Calculated properties

r2SCAN+rVV10 with HSE06 band edges run on hexagonal Nb2GaC (0001) on a cubic SrCl2 (111) substrate (remark: this method failed a lab check: a barrier's change between two metals on one substrate) finished: barrier height ΦBn = 2.01 eV, barrier height ΦBp = 4.64 eV
r2SCAN+rVV10 with HSE06 band edges run on 1L ZrSe3 supported on NbSe2 (remark: this method failed a lab check: a barrier's change between two contacts, against spectra) finished: barrier height ΦBn = 0.996 eV, barrier height ΦBp = 0.228 eV
r2SCAN+rVV10 with HSE06 band edges run on Fd-3m LiGa(110) on F-43m AlSb(110) (remark: this method failed a lab check: a barrier's change between two metals on one substrate) finished: barrier height ΦBn = 0.258 eV, barrier height ΦBp = 1.30 eV
r2SCAN+rVV10 with HSE06 band edges run on hexagonal NbSe2 (0001) on a cubic CeO2 (111) substrate (remark: this method failed a lab check: a barrier's change between two metals on one substrate) finished: barrier height ΦBn = 1.80 eV, barrier height ΦBp = 1.68 eV
r2SCAN+rVV10 with HSE06 band edges run on monoclinic Ni3Sn4 (100) on an α-BaCu2S2 (100) substrate (remark: this method failed a lab check: a barrier's change between two metals on one substrate) finished: barrier height ΦBn = 1.43 eV, barrier height ΦBp = 0.598 eV
r2SCAN with HSE06 band edges run on Bi on BeTe(110) (remark: this method failed a lab check: a barrier's change between two contacts on one III–V crystal; this method failed a lab check: a barrier's change between two nitrides or other such compounds on Si or Ge) finished: barrier height ΦBn = 1.35 eV, barrier height ΦBp = 1.06 eV
r2SCAN+rVV10 with HSE06 band edges run on B2 VTc (111) on a tetragonal BaMoO4 (101) substrate (remark: this method failed a lab check: a barrier's change between two metals on one substrate) finished: barrier height ΦBn = 0.372 eV, barrier height ΦBp = 5.15 eV
r2SCAN+rVV10 with HSE06 band edges run on P63/mmc Ti(10-10) on Cmcm SnSe(010) (remark: this method failed a lab check: a barrier's change between two metals on one substrate) finished: barrier height ΦBn = -0.147 eV, barrier height ΦBp = 0.636 eV
r2SCAN+rVV10 with HSE06 band edges run on hexagonal VB2 (10-11) on a tetragonal AlInAs2 (100) [zincblende (110)] substrate (remark: this method failed a lab check: a barrier's change between two metals on one substrate) finished: barrier height ΦBn = 0.296 eV, barrier height ΦBp = 1.10 eV
r2SCAN with HSE06 band edges run on Be on InAlAs2(001) (remark: this method failed a lab check: a barrier's change between two contacts on one III–V crystal; this method failed a lab check: a barrier's change between two nitrides or other such compounds on Si or Ge) finished: barrier height ΦBn = 0.346 eV, barrier height ΦBp = 1.01 eV
r2SCAN with hybrid band edges run on Er0.5Zn0.5O0.91N0.23/GaN gate stack (remark: a learned potential made the glass; this method failed a lab check: barrier for electrons; 4f levels left out) finished: ΔEc (Er0.5Zn0.5O0.91N0.23 minus GaN) = 0.280 eV
r2SCAN with HSE06 band edges run on YSb on AlGaSb2(110) (remark: this method failed a lab check: a barrier's change between two contacts on one III–V crystal; this method failed a lab check: a barrier's change between two nitrides or other such compounds on Si or Ge) finished: barrier height ΦBn = 0.611 eV, barrier height ΦBp = 0.237 eV